Within r2SCAN+rVV10, Na5P3O10·6H2O (space group P-1) is found to have an elastic stiffness C44 of 13.3 GPa, an elastic stiffness C55 of 21.8 GPa, an elastic stiffness C66 of 10.9 GPa, an elastic stiffness C14 of -0.8 GPa, an elastic stiffness C15 of 5.9 GPa and an elastic stiffness C16 of -5.0 GPa. Within r2SCAN+rVV10, Bi2O2(TeO3) (space group Aem2) is found to have an elastic stiffness C11 of 82.0 GPa, an elastic stiffness C12 of 35.2 GPa, an elastic stiffness C13 of 33.6 GPa, an elastic stiffness C22 of 93.5 GPa, an elastic stiffness C23 of 36.4 GPa and an elastic stiffness C33 of 105 GPa. kyawthuite (bismuth antimonate) was studied in r2SCAN meta-GGA, where its elastic stiffness C46 equals -11.1 GPa. Within r2SCAN meta-GGA, SrHfV2O8 (space group C2/m) is found to have an elastic stiffness C44 of 46.7 GPa, an elastic stiffness C55 of 30.1 GPa, an elastic stiffness C66 of 28.3 GPa, an elastic stiffness C15 of -21.1 GPa, an elastic stiffness C25 of -11.6 GPa and an elastic stiffness C35 of -3.2 GPa. SrCaZnP2 (space group Cmc2_1) was studied in r2SCAN meta-GGA, where its elastic stiffness C44 equals 33.4 GPa, its elastic stiffness C55 equals 44.3 GPa and its elastic stiffness C66 equals 49.4 GPa. Within r2SCAN meta-GGA, Y2Ir2Sn (space group Immm) is found to have an elastic stiffness C44 of 23.3 GPa, an elastic stiffness C55 of 45.7 GPa and an elastic stiffness C66 of 45.9 GPa. Within r2SCAN+U, Fe3O2F4 (space group C2/m) is found to have an elastic stiffness C46 of 0.9 GPa. CaCu4Zn (space group F-43m) was studied in r2SCAN meta-GGA, where its elastic stiffness C11 equals 128 GPa, its elastic stiffness C12 equals 80.8 GPa and its elastic stiffness C44 equals 31.0 GPa. BaSr6Ir (space group C2/c) was studied in r2SCAN meta-GGA, where its elastic stiffness C11 equals 25.9 GPa, its elastic stiffness C12 equals 5.5 GPa, its elastic stiffness C13 equals 5.6 GPa, its elastic stiffness C22 equals 21.9 GPa, its elastic stiffness C23 equals 6.9 GPa and its elastic stiffness C33 equals 22.9 GPa. Pd6Sn2Te (space group P-62m) was studied in r2SCAN meta-GGA, where its elastic stiffness C11 equals 209 GPa, its elastic stiffness C12 equals 136 GPa, its elastic stiffness C13 equals 109 GPa, its elastic stiffness C33 equals 138 GPa and its elastic stiffness C44 equals 38.4 GPa. Na5MnS4 (space group Pmmn) was studied in r2SCAN meta-GGA, where its elastic stiffness C11 equals 47.9 GPa, its elastic stiffness C12 equals 18.5 GPa, its elastic stiffness C13 equals 24.3 GPa, its elastic stiffness C22 equals 57.0 GPa, its elastic stiffness C23 equals 20.3 GPa and its elastic stiffness C33 equals 40.4 GPa. Within r2SCAN+U, Pb2Ni(PO4)2 (space group P2_1/c) is found to have an elastic stiffness C11 of 113 GPa, an elastic stiffness C12 of 46.9 GPa, an elastic stiffness C13 of 41.7 GPa, an elastic stiffness C22 of 130 GPa, an elastic stiffness C23 of 54.3 GPa and an elastic stiffness C33 of 111 GPa. Y2Cu2P3 (space group C2/m) was studied in r2SCAN meta-GGA, where its elastic stiffness C11 equals 204 GPa, its elastic stiffness C12 equals 42.7 GPa, its elastic stiffness C13 equals 64.8 GPa, its elastic stiffness C22 equals 198 GPa, its elastic stiffness C23 equals 68.2 GPa and its elastic stiffness C33 equals 181 GPa. La2Pt3ZnAl4 (space group P-4m2) was studied in r2SCAN meta-GGA, where its elastic stiffness C11 equals 150 GPa, its elastic stiffness C12 equals 87.3 GPa, its elastic stiffness C13 equals 100 GPa, its elastic stiffness C33 equals 151 GPa, its elastic stiffness C44 equals 35.3 GPa and its elastic stiffness C66 equals 11.6 GPa. Within r2SCAN+U, Tl2VF6 (space group Immm) (remark: elastically unstable) is found to have an elastic stiffness C11 of 32.3 GPa, an elastic stiffness C12 of 19.6 GPa, an elastic stiffness C13 of 19.2 GPa, an elastic stiffness C22 of 32.1 GPa, an elastic stiffness C23 of 18.4 GPa and an elastic stiffness C33 of 32.4 GPa. CdGeN2 (cadmium germanium nitride) (space group I-42d) was studied in r2SCAN meta-GGA, where its elastic stiffness C11 equals 249 GPa, its elastic stiffness C12 equals 122 GPa, its elastic stiffness C13 equals 138 GPa, its elastic stiffness C33 equals 187 GPa, its elastic stiffness C44 equals 110 GPa and its elastic stiffness C66 equals 95.3 GPa.